Calculated properties

* 4H-SiC (P63mc), Ga on Si's site next to a vacancy of Si, on the hexagonal site of Si and the quasi-cubic site of Si, net spin 3 μB at charge -2 and 2 μB at charge -3: HISS (remark: the spin is unsure; the pair isn't bound at some charges; such values missed their lab check) vertical emission energy if radiative (electron capture at charge -2) 0.26 eV, vertical photoionization energy (electron release from charge -3) 1.07 eV, vertical emission energy if radiative (hole capture at charge -3) 2.61 eV, vertical photoionization energy (hole release from charge -2) 3.42 eV
* GaSb (F-43m), Si on Ga's site at the Ga core of the 30° Shockley partial, Burgers vector 1/6⟨112⟩, line along ⟨110⟩, glide plane (111), core structure: glide set, with its core atoms paired along the line, one defect per 17.3 Å of line: HSE06 on r²SCAN geometries (remark: the same calculation in r2SCAN missed its lab check in Si; includes the potential of a charged line, which depends on the cell; an electronic state is unsure) binding energy to the dislocation (positive if they attract, charge +1) 0.55 eV
* Be-doped monoclinic HfO$_{2}$ (P21/c) with Be on 3.12% of cation sites and charge-compensating vacancies on 1.56% of O sites, polar-phase (111) in-plane lattice, ε$_{∥}$ = -2%, this phase in its lowest-energy epitaxial orientation, single quasirandom Hf$_{31}$BeO$_{63}$ supercell: LDA (remark: not checked against measurements; the monoclinic phase is strongly distorted) mean static permittivity (at fixed strain) 20.0, static permittivity normal to the film (at fixed strain, with its long axis at about 55° to the film's normal, its twofold axis at about 55° to the film's normal and the normal within its acute angle) 20.2, mean optical permittivity 4.92, lowest principal static permittivity (at fixed strain) 15.3, middle principal static permittivity (at fixed strain) 19.8, highest principal static permittivity (at fixed strain) 24.8
* the transition state of the gas-phase protolysis Pt(CH3)2(cod) + HBr → Pt(CH3)(cod)Br + CH4, singlet path; cod: 1,5-cyclooctadiene: ωB97X-D3(BJ) Pt-C distance (breaking bond) 2.19 Å, Pt-C Mayer bond order (breaking bond) 0.60, H-Br distance (breaking bond) 1.78 Å, H-Br Mayer bond order (breaking bond) 0.48, Pt-Br distance (forming bond) 3.23 Å, Pt-Br Mayer bond order (forming bond) 0.17
* gaseous Rh(CH3N(CH3)NH)Cl2: ωB97M-V//ωB97X-D3(BJ) ground-state spin multiplicity 1
* NiCl2(10-14) with one added NiCl2 unit, reaction Ni* + 2 Cl* + C2H6(g) → NiCl(C2H5)(g) + HCl(g) at the added Ni atom (originally bonded to 4 Cl), 1.44 nm² cell: ωB97M-V//r²SCAN+rVV10 (remark: r2SCAN+rVV10 missed its lab check on which materials etch; another spin state is close in energy) overall reaction energy per atom removed 3.36 eV
* bare GaN(10-10), reaction ZnEt2 → ZnEt* + Et* (dissociative adsorption), calculated in a cell of 0.99 square nanometers: r²SCAN+rVV10 zero-point correction to the reaction energy (from the separated reactants to the product) 0.04 eV
* gallium vacancy in the vicinity of the interface between a pseudomorphic Al$_{0.5}$Ga$_{0.5}$N layer and GaN(0001), 6.2 Å deep in GaN from interface 1, the Ga-polar (0001) face of GaN in contact with Al$_{0.5}$Ga$_{0.5}$N, 4-fold N coordinated: HSE06 (remark: one site in one model; a metastable level; a broken-symmetry spin state; this method missed its lab check) vertical level above valence band of GaN (charge +1 to 0) 1.07 eV, relaxation energy after the vertical transition (charge +1 to 0) 0.37 eV, vertical level above valence band of GaN (charge 0 to +1) 0.24 eV, relaxation energy after the vertical transition (charge 0 to +1) 0.46 eV, mass-weighted displacement ΔQ between the charge states (+1/0) 1.8 amu^½ Å
* cassiterite (tin dioxide), complex of Ga on the Sn site and Ta on the Sn site (Ga$_\text{Sn}$–Ta$_\text{Sn}$), charge +1, spin 1/2, about Cs symmetry, nucleus: Ta with 6 O at 1.90 to 2.06 Å, part of the defect, 4.83 Å from the atom with the most spin: DD-PBE0 on HSE06 geometries (remark: transition-metal guests' couplings missed their lab check; the PAW potential made test molecules' isotropic parts too large; the isotropic part lacks core polarization) isotropic ¹⁸¹Ta hyperfine coupling a -0.09 MHz
* bilayer of BiTeBr (Te-Bi-Br from the bottom) sliding from AbC AbC to AbC BcA stacking, site order: bottom to top, uppercase = anion: r²SCAN+rVV10 (remark: not checked against measurements) magnitude of the electrostatic potential step across a lone BiTeBr layer on this lattice 0.798 V, change in the electrostatic potential step (vacuum above minus below) 24.2 mV, switchable 2D polarization (half the magnitude of the change in the vertical dipole per area) 0.107 pC/m, interlayer binding energy (in AbC AbC stacking) 13.15 meV/Å², sliding barrier (out of AbC AbC stacking) 21.20 meV per unit cell, sliding barrier per area (out of AbC AbC stacking) 1.338 meV/Å²
* transition state of the gas-phase reaction Hf(CH3)2Cp2 + cyclo[OSiH2OSiH2OSiH2OSiH2] → Hf(OSiH2OSiH2OSiH2OSiH2(cyclo[CHCHCHCHCH]))(CH3)2Cp, singlet path; second reactant: a molecular model of a siloxane ring of four Si; surface modeled: silica: ωB97X-D3(BJ) (remark: another of the model's groups binds in the highest saddle, which may lie too low) C-Si Mayer bond order (additional bond between the two reactants) 0.23, total Hirshfeld charge on the first reactant's atoms 0.04 e
* ZnO (zinc oxide), Re on the Zn site (Re$_\text{Zn}$), total magnetization (μB): 2 for q = +3, 3 for q = +2: HSE06 (remark: such barriers missed their lab check, and real ones can be far lower) classical capture barrier from the configuration-coordinate curves (hole capture at charge +2) 0.11 eV